DFT results

gaseous Ge(OH)4⁻, doublet, anion of: tetrahydroxygermane / ωB97X-D3(BJ) / shortest Ge-O distance (center to ligand): 1.837 Å / longest Ge-O distance (center to ligand): 1.919 Å / smallest O-Ge-O angle: 91 degrees / largest O-Ge-O angle: 175 degrees